Simulation summary

PtSSe (space group P-3m1), atomically thin sheet, 4 layers
functional: optB88-vdW
energy of cleavage: 0.57 J/m^2

AgSb2Te4 (space group R-3m), sheet, 2 layers
functional: optB88-vdW
energy of cleavage: 0.44 J/m^2

YTeBr (space group Pmmn), sheet, 2 layers
functional: r2SCAN+D3(BJ)
energy of cleavage: 0.22 J/m^2

PtSnS3Se (space group Cm), atomically thin sheet, 1 layer
functional: rVV10
energy of cleavage: 0.40 J/m^2

ordered InTe0.5Se0.5 (space group Cm), atomically thin sheet, 4 layers
functional: r2SCAN+D3(BJ)
energy of cleavage: 0.38 J/m^2

LuInI6 (space group C2), sheet, 1 layer
functional: PET-MAD-S 1.6+D3(BJ) (machine-learned potential)
energy of cleavage: 0.19 J/m^2

titanium disulfide (space group R3m), atomically thin sheet, 3 layers
functional: rev-vdW-DF2
energy of cleavage: 0.38 J/m^2

16H polytype of cadmium iodide (space group P6_3mc), atomically thin sheet, 3 layers
functional: DFT-LDA
energy of cleavage: 0.12 J/m^2

CoTeI (space group Pmmn), atomically thin sheet, 3 layers
functional: rVV10
energy of cleavage: 0.42 J/m^2

KSnFI2 (space group P21/m), sheet, 2 layers
functional: r2SCAN+rVV10
energy of cleavage: 0.28 J/m^2

TaWS3Te (space group Cm), sheet, 1 layer
functional: rVV10
energy of cleavage: 0.48 J/m^2

ScBiTe3 (space group R3m), sheet, 2 layers
functional: r2SCAN+D3(BJ)
energy of cleavage: 0.47 J/m^2